Computed values

We ran r2SCAN on ZnAg2Ba2O2Se2 (space group Cmce) and found that its shear modulus G is 31.2 GPa, its elastic modulus (E) is 79.1 GPa, its Poisson's ratio ν is 0.27, its calculated density is 6.68 g/cm^3, its bulk modulus (K) is 55.5 GPa and its universal anisotropic index is 0.20.
We ran r2SCAN on SnRu2Mg (space group Fm-3m) and found that its shear modulus G is 88.9 GPa, its elastic modulus (E) is 228 GPa, its Poisson's ratio ν is 0.28, its calculated density is 9.22 g/cm^3, its bulk modulus (K) is 174 GPa and its universal anisotropic index is 0.45.
When Sr4Al6O12(SO4) (space group I-43m) is calculated with r2SCAN, the shear modulus G is 32.8 GPa, the elastic modulus (E) is 87.4 GPa, the Poisson's ratio ν is 0.33, the calculated density is 3.27 g/cm^3, the bulk modulus (K) is 87.4 GPa and the universal anisotropic index is 0.58.
We ran r2SCAN on Au3PdSr4 (space group Pmm2) and found that its shear modulus G is 19.9 GPa, its elastic modulus (E) is 51.6 GPa, its Poisson's ratio ν is 0.30, its calculated density is 7.51 g/cm^3, its bulk modulus (K) is 42.7 GPa and its universal anisotropic index is 0.21.
When HfNa2Si2O7 (space group P-1) is calculated with r2SCAN, the shear modulus G is 39.1 GPa, the elastic modulus (E) is 96.8 GPa, the Poisson's ratio ν is 0.24, the calculated density is 4.39 g/cm^3, the bulk modulus (K) is 45.0 GPa and the universal anisotropic index is 7.0.
When TmSnGe (space group Cmcm) is calculated with r2SCAN, the shear modulus G is 46.5 GPa, the elastic modulus (E) is 115 GPa, the Poisson's ratio ν is 0.24, the calculated density is 8.73 g/cm^3, the bulk modulus (K) is 71.6 GPa and the universal anisotropic index is 0.58.
When C20H22O6 (space group C2) is calculated with r2SCAN+rVV10, the shear modulus G is 5.1 GPa, the elastic modulus (E) is 13.8 GPa, the Poisson's ratio ν is 0.35, the calculated density is 1.48 g/cm^3, the bulk modulus (K) is 14.8 GPa and the universal anisotropic index is 1.9.
When Bi2SF4 (space group P42/mnm) is calculated with r2SCAN, the shear modulus G is 45.5 GPa, the elastic modulus (E) is 120 GPa, the Poisson's ratio ν is 0.31, the calculated density is 8.40 g/cm^3, the bulk modulus (K) is 106 GPa and the universal anisotropic index is 0.20.
When CaHfAs2O8 (space group C2/m) is calculated with r2SCAN, the shear modulus G is 41.5 GPa, the elastic modulus (E) is 102 GPa, the Poisson's ratio ν is 0.23, the calculated density is 4.90 g/cm^3, the bulk modulus (K) is 51.8 GPa and the universal anisotropic index is 1.4.
When Y2Sn3Sb (space group I41/amd) is calculated with r2SCAN, the shear modulus G is 37.3 GPa, the elastic modulus (E) is 93.1 GPa, the Poisson's ratio ν is 0.25, the calculated density is 6.80 g/cm^3, the bulk modulus (K) is 60.1 GPa and the universal anisotropic index is 0.63.
We ran r2SCAN on Cu3Pd7 (space group C2/m) and found that its shear modulus G is 52.7 GPa, its elastic modulus (E) is 144 GPa, its Poisson's ratio ν is 0.37, its calculated density is 11.1 g/cm^3, its bulk modulus (K) is 179 GPa and its universal anisotropic index is 1.5.
We ran r2SCAN on IrCo2Cr (space group Cmcm) and found that its shear modulus G is 121 GPa, its elastic modulus (E) is 300 GPa, its Poisson's ratio ν is 0.24, its calculated density is 12.4 g/cm^3, its bulk modulus (K) is 191 GPa and its universal anisotropic index is 0.12.
We ran r2SCAN on WHo3B7 (space group Cmcm) and found that its shear modulus G is 163 GPa, its elastic modulus (E) is 378 GPa, its Poisson's ratio ν is 0.16, its calculated density is 9.70 g/cm^3, its bulk modulus (K) is 184 GPa and its universal anisotropic index is 0.14.
We ran r2SCAN on GaPt2Sc3 (space group P4/mmm) and found that its shear modulus G is 47.8 GPa, its elastic modulus (E) is 127 GPa, its Poisson's ratio ν is 0.33, its calculated density is 9.15 g/cm^3, its bulk modulus (K) is 120 GPa and its universal anisotropic index is 0.68.
We ran r2SCAN on CoMg3La (space group P2_1/m) and found that its shear modulus G is 18.6 GPa, its elastic modulus (E) is 48.6 GPa, its Poisson's ratio ν is 0.30, its calculated density is 4.01 g/cm^3, its bulk modulus (K) is 40.3 GPa and its universal anisotropic index is 1.7.
We ran r2SCAN on YCuAuGa2 (space group P4/nmm) and found that its shear modulus G is 40.0 GPa, its elastic modulus (E) is 107 GPa, its Poisson's ratio ν is 0.33, its calculated density is 9.00 g/cm^3, its bulk modulus (K) is 107 GPa and its universal anisotropic index is 0.40.
When Ga4NiSm (space group Cmcm) is calculated with r2SCAN, the shear modulus G is 53.0 GPa, the elastic modulus (E) is 134 GPa, the Poisson's ratio ν is 0.26, the calculated density is 7.85 g/cm^3, the bulk modulus (K) is 94.8 GPa and the universal anisotropic index is 0.20.
When AlZrSb2 (space group Amm2) is calculated with r2SCAN, the shear modulus G is 50.2 GPa, the elastic modulus (E) is 125 GPa, the Poisson's ratio ν is 0.24, the calculated density is 6.53 g/cm^3, the bulk modulus (K) is 81.4 GPa and the universal anisotropic index is 0.59.
We ran r2SCAN on BaMgIrAl2 (space group P4/mmm) and found that its shear modulus G is 45.3 GPa, its elastic modulus (E) is 112 GPa, its Poisson's ratio ν is 0.24, its calculated density is 5.71 g/cm^3, its bulk modulus (K) is 71.6 GPa and its universal anisotropic index is 1.8.
We ran r2SCAN on Au8Pd (space group I4/mmm) and found that its shear modulus G is 25.6 GPa, its elastic modulus (E) is 72.9 GPa, its Poisson's ratio ν is 0.42, its calculated density is 18 g/cm^3, its bulk modulus (K) is 158 GPa and its universal anisotropic index is 0.94.
We ran r2SCAN on RuAsO4 (space group I41md) and found that its shear modulus G is 111 GPa, its elastic modulus (E) is 287 GPa, its Poisson's ratio ν is 0.29, its calculated density is 6.58 g/cm^3, its bulk modulus (K) is 223 GPa and its universal anisotropic index is 3.1.
When GaPdNiHf (space group F-43m) is calculated with r2SCAN, the shear modulus G is 16.9 GPa, the elastic modulus (E) is 49.1 GPa, the Poisson's ratio ν is 0.45, the calculated density is 11.4 g/cm^3, the bulk modulus (K) is 170 GPa and the universal anisotropic index is 0.11.
We ran r2SCAN on AgGeTaO5 (space group C2/c) and found that its shear modulus G is 39.4 GPa, its elastic modulus (E) is 105 GPa, its Poisson's ratio ν is 0.33, its calculated density is 6.97 g/cm^3, its bulk modulus (K) is 85.8 GPa and its universal anisotropic index is 3.2.
When Al2Au6Pd (space group C2/m) is calculated with r2SCAN, the shear modulus G is 25.9 GPa, the elastic modulus (E) is 72.8 GPa, the Poisson's ratio ν is 0.41, the calculated density is 14.7 g/cm^3, the bulk modulus (K) is 131 GPa and the universal anisotropic index is 1.6.
We ran r2SCAN on CdMg3 (space group P6_3/mmc) and found that its shear modulus G is 25.7 GPa, its elastic modulus (E) is 64.9 GPa, its Poisson's ratio ν is 0.26, its calculated density is 3.60 g/cm^3, its bulk modulus (K) is 45.7 GPa and its universal anisotropic index is 0.17.
We ran r2SCAN on Pd2W (space group Immm) and found that its shear modulus G is 115 GPa, its elastic modulus (E) is 301 GPa, its Poisson's ratio ν is 0.31, its calculated density is 14.8 g/cm^3, its bulk modulus (K) is 262 GPa and its universal anisotropic index is 0.78.
When V3Ta3B4 (space group Amm2) is calculated with r2SCAN, the shear modulus G is 206 GPa, the elastic modulus (E) is 493 GPa, the Poisson's ratio ν is 0.20, the calculated density is 10.9 g/cm^3, the bulk modulus (K) is 273 GPa and the universal anisotropic index is 0.07.
When V2Mn5Pb3O16 (space group P-3m1) is calculated with r2SCAN+U, the shear modulus G is 46.1 GPa, the elastic modulus (E) is 123 GPa, the Poisson's ratio ν is 0.34, the calculated density is 6.43 g/cm^3, the bulk modulus (K) is 125 GPa and the universal anisotropic index is 0.49.
When SnMn4Nb (space group F-43m) is calculated with r2SCAN, the shear modulus G is 63.9 GPa, the elastic modulus (E) is 154 GPa, the Poisson's ratio ν is 0.21, the calculated density is 8.16 g/cm^3, the bulk modulus (K) is 88.0 GPa and the universal anisotropic index is 0.09.
When SnAgTeSe (space group R-3m) is calculated with r2SCAN+rVV10, the shear modulus G is 15.2 GPa, the elastic modulus (E) is 40.3 GPa, the Poisson's ratio ν is 0.33, the calculated density is 6.72 g/cm^3, the bulk modulus (K) is 38.1 GPa and the universal anisotropic index is 0.32.
We ran r2SCAN+rVV10 on InAuSe2 (space group I-42m) and found that its shear modulus G is 8.8 GPa, its elastic modulus (E) is 23.7 GPa, its Poisson's ratio ν is 0.35, its calculated density is 7.04 g/cm^3, its bulk modulus (K) is 25.7 GPa and its universal anisotropic index is 13.
When Ti8NiPd3 (space group P4/mmm) is calculated with r2SCAN, the shear modulus G is 62.7 GPa, the elastic modulus (E) is 165 GPa, the Poisson's ratio ν is 0.32, the calculated density is 6.76 g/cm^3, the bulk modulus (K) is 151 GPa and the universal anisotropic index is 0.81.